First-principles data

When the aqueous cleavage of the Si-O bond of Si(OH)F2-OSiH3 (a cluster model of SiO2) by H2F3⁻ (3 further explicit waters, etchant at 1 mol/L, associative path) is calculated with ωB97M-V/C-PCM//B3LYP-D4 (remark: this method missed its lab check), the Gibbs free energy change for forming the third intermediate (adduct) from the isolated reactants at 25 °C is -17.9 kJ mol⁻¹, the G$_{rel}$ of the 4th intermediate (adduct, 25 °C, separated reactants as reference) is -15.9 kJ mol⁻¹, the Gibbs energy of the fifth transition state relative to the separated reactants (Si-O breaks and H transfer, 25 °C) is 3.9 kJ/mol and the Gibbs free energy change from the separated reactants to the product complex at 25 °C is -39.2 kJ mol⁻¹.